DFT results

At the DFT-r2SCAN level, MgSb<sub>2</sub>O<sub>6</sub> [P-42<sub>1</sub>m] shows a modulus of rigidity (Hill average) of 89.92 GPa, a modulus of elasticity (Hill average) of 229.9 GPa, an elastic modulus C<sub>11</sub> of 240.2 GPa, an elastic modulus C<sub>12</sub> of 157.9 GPa, an elastic modulus C<sub>13</sub> of 111.3 GPa and an elastic modulus C<sub>33</sub> of 316.8 GPa.
At the PET-OMat-S (machine-learned potential) level, Mg<sub>3</sub>HfSe<sub>2</sub>Br<sub>6</sub> [P2<sub>1</sub>/c] shows a modulus of rigidity (Hill average) of 10.69 GPa, a modulus of elasticity (Hill average) of 25.42 GPa, a Poisson's ratio (Hill) of 0.189, a longitudinal wave speed c<sub>L</sub> in a polycrystal of 2.600 km/s, a transverse wave speed c<sub>T</sub> in a polycrystalline solid of 1.611 km/s and an elastic Debye temperature θ<sub>D</sub> of 170.5 K.
At the PET-MAD-S 1.6 (machine-learned potential) level, KRb₅Au₂Br₄ [C2/m, monoclinic] shows a modulus of rigidity (Hill average) of 7.12 GPa, a modulus of elasticity (Hill average) of 17.90 GPa, a Poisson's ratio (Hill) of 0.258, a longitudinal wave speed c<sub>L</sub> in a polycrystal of 2.336 km/s, a transverse wave speed c<sub>T</sub> in a polycrystalline solid of 1.335 km/s and an elastic Debye temperature θ<sub>D</sub> of 128.2 K.
At the SevenNet-l3i5 (machine-learned potential) level, HfRu<sub>2</sub>TiN<sub>2</sub> [Pm] shows a modulus of rigidity (Hill average) of 63.22 GPa, a modulus of elasticity (Hill average) of 174.0 GPa, a Poisson's ratio (Hill) of 0.376, a longitudinal wave speed c<sub>L</sub> in a polycrystal of 5.575 km/s, a transverse wave speed c<sub>T</sub> in a polycrystalline solid of 2.485 km/s and an elastic Debye temperature θ<sub>D</sub> of 361.2 K.
At the PET-OMat-S (machine-learned potential) level, YPt2B2C [I4/mmm] shows a modulus of rigidity (Hill average) of 84.03 GPa, a modulus of elasticity (Hill average) of 221.8 GPa, an elastic modulus C<sub>11</sub> of 294.4 GPa, an elastic modulus C<sub>12</sub> of 169.1 GPa, an elastic modulus C<sub>13</sub> of 139.4 GPa and an elastic modulus C<sub>33</sub> of 361.4 GPa.
At the SevenNet-0 (machine-learned potential) level, TiWCo<sub>9</sub>Cu [R3m] shows a modulus of rigidity (Hill average) of 60.17 GPa, a modulus of elasticity (Hill average) of 164.3 GPa, an elastic modulus C<sub>11</sub> of 308.2 GPa, an elastic modulus C<sub>12</sub> of 192.3 GPa, an elastic modulus C<sub>13</sub> of 139.1 GPa and an elastic modulus C<sub>33</sub> of 288.1 GPa.
According to MACE-MPA-0 (machine-learned potential), Ga<sub>6</sub>N<sub>3</sub>P<sub>2</sub>As [Pmm2] has a modulus of rigidity (Hill average) of 37.10 GPa, a modulus of elasticity (Hill average) of 96.59 GPa, a Poisson's ratio (Hill) of 0.302, a Vickers hardness predicted by an empirical model of 5.602 GPa, a longitudinal wave speed c<sub>L</sub> in a polycrystal of 5.079 km/s and a transverse wave speed c<sub>T</sub> in a polycrystalline solid of 2.706 km/s.
According to PET-OMAD-S (machine-learned potential), ZrTi5AlP2 [Amm2] has a modulus of rigidity (Hill average) of 51.84 GPa, a modulus of elasticity (Hill average) of 137.1 GPa, a Poisson's ratio (Hill) of 0.322, a longitudinal wave speed c<sub>L</sub> in a polycrystal of 6.378 km/s, a transverse wave speed c<sub>T</sub> in a polycrystalline solid of 3.266 km/s and an elastic Debye temperature θ<sub>D</sub> of 432.9 K.
At the PET-OMAD-S (machine-learned potential) level, Ca<sub>5</sub>PdAu<sub>4</sub> [P4/mmm] shows a modulus of rigidity (Hill average) of 23.37 GPa, a modulus of elasticity (Hill average) of 61.52 GPa, an elastic modulus C<sub>11</sub> of 79.59 GPa, an elastic modulus C<sub>12</sub> of 44.08 GPa, an elastic modulus C<sub>13</sub> of 43.86 GPa and an elastic modulus C<sub>33</sub> of 78.90 GPa.
At the DFT-r2SCAN level, Ga<sub>2</sub>AlP<sub>3</sub> [C222] shows a modulus of rigidity (Hill average) of 55.64 GPa, a modulus of elasticity (Hill average) of 138.1 GPa, a Poisson's ratio (Hill) of 0.241, a Vickers hardness predicted by an empirical model of 8.402 GPa and a longitudinal wave speed c<sub>L</sub> in a polycrystal of 6.795 km/s.
At the SevenNet-0 (machine-learned potential) level, InAlO<sub>3</sub> [Pm-3m] shows a modulus of rigidity (Hill average) of 68.75 GPa, a modulus of elasticity (Hill average) of 183.9 GPa, an elastic modulus C<sub>11</sub> of 268.3 GPa, an elastic modulus C<sub>12</sub> of 148.1 GPa, an elastic modulus C<sub>44</sub> of 75.21 GPa and a Poisson's ratio (Hill) of 0.337.
According to EAM (force field), Ti<sub>2</sub>Co<sub>3</sub>Cu<sub>2</sub> [R3m] has a modulus of rigidity (Hill average) of 40.70 GPa, a modulus of elasticity (Hill average) of 109.9 GPa, an elastic modulus C<sub>11</sub> of 190.3 GPa, an elastic modulus C<sub>12</sub> of 86.79 GPa, an elastic modulus C<sub>13</sub> of 78.90 GPa and an elastic modulus C<sub>33</sub> of 233.1 GPa.
At the MACE-MPA-0 (machine-learned potential) level, BaCa<sub>3</sub>Pd<sub>6</sub>Cu<sub>2</sub> [R3m] shows a modulus of rigidity (Hill average) of 31.55 GPa, a modulus of elasticity (Hill average) of 82.59 GPa, an elastic modulus C<sub>11</sub> of 122.3 GPa, an elastic modulus C<sub>12</sub> of 49.49 GPa, an elastic modulus C<sub>13</sub> of 44.68 GPa and an elastic modulus C<sub>33</sub> of 125.6 GPa.
At the PET-OMat-S (machine-learned potential) level, Nb<sub>3</sub>Cr<sub>5</sub> [Im-3m] shows a modulus of rigidity (Hill average) of 65.34 GPa, a modulus of elasticity (Hill average) of 176.4 GPa, an elastic modulus C<sub>11</sub> of 327.8 GPa, an elastic modulus C<sub>12</sub> of 129.7 GPa, an elastic modulus C<sub>44</sub> of 49.17 GPa and a Poisson's ratio (Hill) of 0.350.
According to DFT-r2SCAN, KB<sub>2</sub>BiO<sub>6</sub> [R-3] has a modulus of rigidity (Hill average) of 31.12 GPa, a modulus of elasticity (Hill average) of 78.89 GPa, an elastic modulus C<sub>11</sub> of 150.2 GPa, an elastic modulus C<sub>12</sub> of 37.07 GPa and an elastic modulus C<sub>13</sub> of 34.86 GPa.
According to PET-MAD-S 1.6+D3(BJ) (machine-learned potential), C6H8F4Hg2N2 [P-1] has a modulus of rigidity (Hill average) of 8.89 GPa, a modulus of elasticity (Hill average) of 23.94 GPa and a Poisson's ratio (Hill) of 0.345.
At the MACE-MPA-0 (machine-learned potential) level, Sr<sub>2</sub>AuSn [Amm2] (on the lattice of Sr2AuAl) shows a modulus of rigidity (Hill average) of 14.01 GPa, a modulus of elasticity (Hill average) of 37.60 GPa, a Poisson's ratio (Hill) of 0.342, a longitudinal wave speed c<sub>L</sub> in a polycrystal of 3.022 km/s, a transverse wave speed c<sub>T</sub> in a polycrystalline solid of 1.480 km/s and an elastic Debye temperature θ<sub>D</sub> of 156.1 K.
At the PET-OMat-S (machine-learned potential) level, Zr<sub>4</sub>CrN<sub>5</sub> [R-3m] shows a modulus of rigidity (Hill average) of 134.0 GPa, a modulus of elasticity (Hill average) of 337.2 GPa, an elastic modulus C<sub>11</sub> of 418.9 GPa, an elastic modulus C<sub>12</sub> of 145.3 GPa, an elastic modulus C<sub>13</sub> of 154.6 GPa and an elastic modulus C<sub>33</sub> of 350.8 GPa.
At the PET-OMat-S (machine-learned potential) level, Au<sub>5</sub>In [P2/m] (remark: doubtful) shows a modulus of rigidity (Hill average) of 11.82 GPa, a modulus of elasticity (Hill average) of 34.30 GPa, a structural energy difference relative to the R32 form of 5.02 meV per atom, a Poisson's ratio (Hill) of 0.451, a longitudinal wave speed c<sub>L</sub> in a polycrystal of 2.829 km/s and a transverse wave speed c<sub>T</sub> in a polycrystalline solid of 0.850 km/s.
According to PET-OMat-S (machine-learned potential), SnCd2STe2 [P-3m1] has a modulus of rigidity (Hill average) of 18.85 GPa, a modulus of elasticity (Hill average) of 50.11 GPa, an elastic modulus C<sub>11</sub> of 71.97 GPa, an elastic modulus C<sub>12</sub> of 37.05 GPa, an elastic modulus C<sub>13</sub> of 37.42 GPa and an elastic modulus C<sub>33</sub> of 73.40 GPa.
According to SevenNet-0+D3(BJ) (machine-learned potential), C<sub>10</sub>H<sub>8</sub>BrNO<sub>2</sub>S [P-1] (remark: doubtful: it relaxed to a cell whose proportions differ from the given one's by over 8%) has a modulus of rigidity (Hill average) of 4.65 GPa, a modulus of elasticity (Hill average) of 11.98 GPa and a Poisson's ratio (Hill) of 0.287.
According to DFT-PBEsol, CsPo [Pbam] has a modulus of rigidity (Hill average) of 8.26 GPa, a modulus of elasticity (Hill average) of 20.61 GPa, a Poisson's ratio (Hill) of 0.247, a longitudinal wave speed c<sub>L</sub> in a polycrystal of 1.967 km/s and a transverse wave speed c<sub>T</sub> in a polycrystalline solid of 1.141 km/s.
According to DFT-r2SCAN, CuMoO<sub>4</sub>-III (remark: not the ground state) has a modulus of rigidity (Hill average) of 52.65 GPa, a modulus of elasticity (Hill average) of 135.4 GPa, a maximum site-projected spin moment of 0.686 μB, a Poisson's ratio (Hill) of 0.286, a longitudinal wave speed c<sub>L</sub> in a polycrystal of 5.622 km/s and a transverse wave speed c<sub>T</sub> in a polycrystalline solid of 3.077 km/s.
According to DFT-PBEsol, MnGeF<sub>6</sub> [P-1] has a modulus of rigidity (Hill average) of 23.33 GPa, a modulus of elasticity (Hill average) of 49.52 GPa, a max. Γ phonon freq. (computed cell) of 588.7 1/cm, a maximum site-projected spin moment of 4.344 μB, a Poisson's ratio (Hill) of 0.061 and a longitudinal wave speed c<sub>L</sub> in a polycrystal of 3.635 km/s.
At the DFT-PBEsol level, Rb<sub>2</sub>Ga<sub>2</sub>As<sub>2</sub>O [C2/m] shows a modulus of rigidity (Hill average) of 21.79 GPa, a modulus of elasticity (Hill average) of 53.42 GPa, an optical transition energy (median) of 3.986 eV, a Poisson's ratio (Hill) of 0.226 and a longitudinal wave speed c<sub>L</sub> in a polycrystal of 3.615 km/s.
At the PET-OMat-S (machine-learned potential) level, Mg<sub>2</sub>Cd<sub>2</sub>ZnSe<sub>5</sub> [Imm2] shows a modulus of rigidity (Hill average) of 17.67 GPa, a modulus of elasticity (Hill average) of 47.05 GPa, a Poisson's ratio (Hill) of 0.332, a longitudinal wave speed c<sub>L</sub> in a polycrystal of 3.969 km/s, a transverse wave speed c<sub>T</sub> in a polycrystalline solid of 1.993 km/s and an elastic Debye temperature θ<sub>D</sub> of 220.8 K.
According to PET-OMat-S (machine-learned potential), CsRbNiH4 [I-4m2] has a modulus of rigidity (Hill average) of 5.68 GPa, a modulus of elasticity (Hill average) of 14.84 GPa, an elastic modulus C<sub>11</sub> of 18.38 GPa, an elastic modulus C<sub>12</sub> of 11.47 GPa, an elastic modulus C<sub>13</sub> of 6.73 GPa and an elastic modulus C<sub>33</sub> of 28.90 GPa.
According to MACE-MPA-0 (machine-learned potential), Mo<sub>4</sub>Rh<sub>8</sub>Co<sub>3</sub>Ir [Cm] has a modulus of rigidity (Hill average) of 144.3 GPa, a modulus of elasticity (Hill average) of 371.1 GPa, a Poisson's ratio (Hill) of 0.286, a longitudinal wave speed c<sub>L</sub> in a polycrystal of 6.367 km/s, a transverse wave speed c<sub>T</sub> in a polycrystalline solid of 3.485 km/s and an elastic Debye temperature θ<sub>D</sub> of 482.7 K.
At the EAM (force field) level, Zr<sub>4</sub>Cu<sub>3</sub> [I4/mmm] shows a modulus of rigidity (Hill average) of 38.61 GPa, a modulus of elasticity (Hill average) of 103.7 GPa, an elastic modulus C<sub>11</sub> of 124.7 GPa, an elastic modulus C<sub>12</sub> of 93.39 GPa, an elastic modulus C<sub>13</sub> of 100.9 GPa and an elastic modulus C<sub>33</sub> of 165.8 GPa.
At the PET-OMat-S (machine-learned potential) level, LaAg<sub>4</sub>In [Cmmm] shows a modulus of rigidity (Hill average) of 21.31 GPa, a modulus of elasticity (Hill average) of 57.73 GPa, a Poisson's ratio (Hill) of 0.354, a longitudinal wave speed c<sub>L</sub> in a polycrystal of 3.349 km/s, a transverse wave speed c<sub>T</sub> in a polycrystalline solid of 1.591 km/s and an elastic Debye temperature θ<sub>D</sub> of 188.7 K.
According to MACE-MPA-0 (machine-learned potential), Ba<sub>2</sub>Sc<sub>2</sub>O<sub>5</sub> [C2/m] has a modulus of rigidity (Hill average) of 40.21 GPa, a modulus of elasticity (Hill average) of 102.4 GPa, a Poisson's ratio (Hill) of 0.273, a longitudinal wave speed c<sub>L</sub> in a polycrystal of 5.190 km/s, a transverse wave speed c<sub>T</sub> in a polycrystalline solid of 2.901 km/s and an elastic Debye temperature θ<sub>D</sub> of 372.7 K.
At the optPBE-vdW level, ZnAl<sub>2</sub>SiN<sub>4</sub> [I-42m] (on the lattice of ZnAl2GeN4) shows a modulus of rigidity (Hill average) of 116.3 GPa, a modulus of elasticity (Hill average) of 278.8 GPa, an elastic modulus C<sub>11</sub> of 249.2 GPa, an elastic modulus C<sub>12</sub> of 103.2 GPa and an elastic modulus C<sub>13</sub> of 106.6 GPa.